formula; space group; theory; result
Ru3Ni; P-6m2; PET-OMat-S (machine-learned potential); volume 13.2 Å³/atom
lithium aluminum diselenide; No. 140; LDA; formation energy -0.98 eV/atom